Calculated properties

r2SCAN shifted to the HSE06 gap gives CsSeO2Cl [P2_1/m] an Abbe number of 9.5. r2SCAN shifted to the HSE06 gap gives Li2AgSiF8 [Cmmm] an Abbe number of 5.8. r2SCAN+rVV10 shifted to the HSE06 gap gives C12H10O4S2 [P-1] an Abbe number of 4.9. r2SCAN+rVV10 shifted to the HSE06 gap predicts that C16H16Cl2N2O3 [P-1] has an Abbe number of 11. r2SCAN+rVV10 shifted to the HSE06 gap gives C4H4N8 [P21/c] an Abbe number of 12. r2SCAN+U shifted to the HSE06 gap gives SrLaVO4 [Cc] an Abbe number of 4.3. r2SCAN shifted to the HSE06 gap predicts that NaC2O3N2H3 [P21/m] has an Abbe number of 7.5. r2SCAN+rVV10 shifted to the HSE06 gap predicts that C13H13FN2O3 [P-1] has an Abbe number of 9.3. r2SCAN+rVV10 shifted to the HSE06 gap predicts that C15H10ClFO [P-1] has an Abbe number of 8.5. r2SCAN+rVV10 shifted to the HSE06 gap predicts that C17H17N3OS [P-1] has an Abbe number of 6.3. r2SCAN shifted to the HSE06 gap predicts that KO2 [C2/c] has an Abbe number of 5.3. r2SCAN+rVV10 shifted to the HSE06 gap gives C10H9NO4 [P-1] an Abbe number of 8.4.